Computed values

1. rock-salt lanthanum bismuthide: DFT-r2SCAN formation energy per atom -1.3 eV atom⁻¹ [expt.: formation enthalpy -53 kcal/mol (NaCl type)]
2. VSi3C4 in No. 160: DFT-r2SCAN electronic density of states near the Fermi level (within about 0.2 eV) 0.146 states/eV per atom, spin polarization P close to the Fermi level 60.33 %, max. atomic spin moment ms 0.897 μB
3. Zr3HfS6Se2 in No. 166, keeping the TiZr3S6Se2 lattice: DFT-r2SCAN GH 30.92 GPa, aggregate Young's modulus Y (VRH) 77.17 GPa, elastic modulus C11 88.37 GPa, elastic modulus C12 27.33 GPa, elastic modulus C13 30.14 GPa
4. TiPbAs2O8 in No. 12, biaxially strained by +3% in the (010) plane: vdW-DF2 computed direct band gap 2.454 eV
5. AlBNP in No. 12, at 10 GPa: vdW-DF2 mean atomic volume 13 Å^3/atom
6. GaHg2LiSe4 in No. 82: WC formation energy per atom -0.6 eV atom⁻¹
7. Fe7Co in Pmmm: rVV10 mean atomic volume 12 Å^3/atom
8. C8H6Se2 in No. 14, at 1 GPa: DFT (LDA) (remark: doubtful) electron effective mass m* 1.64 m₀
9. Ba4Ge3O10 in I4/mmm: DFT-PBEsol formation energy per atom -2.4 eV atom⁻¹
10. Sn2PdSr in No. 62: PET-OMAD-S (machine-learned potential) bulk modulus K 60 GPa
11. TiCo2PtSi5 in P3m1, on the lattice of TiCo2NiSi5: DFT-r2SCAN nearest-neighbor distance averaged over all atoms 2.268 Å, average distance from the Pt site to its 8 nearest neighbors 2.441 Å
12. ZrKRbCl6 in No. 82: DFT (LDA) (remark: doubtful) electron effective mass m* 2.17 m₀
13. Sc2Ba2O5 in No. 123, at 3 GPa: DFT-HSE06 electron effective mass m* 0.71 m₀
14. TiNb3S4Se4 in P3m1: r2SCAN+D3(BJ) bulk modulus K 48 GPa
15. Co2YAs2 in No. 139: DFT-HSE06 (remark: doubtful: it includes the strain energy of another functional's geometry) formation energy per atom -0.7 eV atom⁻¹
16. Mn2LaBaS5 in No. 123, biaxially strained by +1.5% in the (001) plane: DFT-r2SCAN electronic density of states near the Fermi level (within about 0.2 eV) 0.145 states/eV per atom, spin polarization P close to the Fermi level 95.15 %, max. atomic spin moment ms 3.972 μB